Al-terminated θ-CuAl2(110) / 7 atomic planes of N-terminated rock-salt TaN(111) / Al-terminated θ-CuAl2(110) junction, written from the bottom layer up, lattice-matched with 3:7:3 surface cells, strains up to 2.1%, close-packed rows misoriented by 17° at the lower interface and 17° at the upper by PBEsol + Landauer transport (remark: the same calculation in r2SCAN missed its lab check on sharp joins of pure metals; an idealized interface; a form of nearly equal energy has another resistance; a layer is distorted or partly rebuilt; this functional has a lower form; may not be converged) => resistance–area product (RA) 12.4 fΩ m², Landauer conductance divided by cross-sectional area 0.07436 ×10¹⁵ S/m²
W2N (fcc metal with ordered N in half of its octahedral holes)(001) / hcp Ru(0001) junction, bottom-to-top order, 5:15 surface-cell match, maximum strain 1.8%, 4° twist between close-packed rows of successive crystals by LAK + Landauer transport (remark: the same calculation in r2SCAN missed its lab check on sharp joins of pure metals; an idealized interface; may not be converged) => resistance–area product (RA) 1.81 fΩ m², mode-averaged reflection probability of electrons injected from the bottom W2N electrode 49.2 %, electron reflection coefficient R (mean), top Ru side incidence 79.2 %, Landauer conductance divided by cross-sectional area 0.3550 ×10¹⁵ S/m²
(22-43) boundary between twin-related grains of WC-type TaN by PBEsol + Landauer transport (remark: the same calculation in r2SCAN missed its lab check on pure metals' clean boundaries; sensitive to the cell, as the crystal has few channels; its magnetic state is unsure) => resistance–area product (RA) 81.0 fΩ m², average electron reflection coefficient 77.0 %, Landauer conductance divided by cross-sectional area 0.009509 ×10¹⁵ S/m²